Computed values

Within optB88-vdW, TiRu2Ge in Fm-3m (+3.6% shear strain between [110] and [001]) is found to have a DOS within ~0.2 eV of EF of 0.069 states/eV per atom, a strain energy per atom of 5.982 meV atom⁻¹ and a τ of 3.791 GPa.